We ran DFT (r2SCAN) on LuNbO4 (P-4m2, tetragonal) and found that its calculated band gap is 1.76 eV. When Cs2AgGaF6 (Fm-3m, cubic) is calculated with DFT (PBE), the Poisson's ratio (Hill average) is 0.389, the longitudinal speed of sound in a polycrystal is 3.257 km/s, the transverse speed of sound in a polycrystal is 1.390 km/s and the elastic Debye temperature is 178.0 K.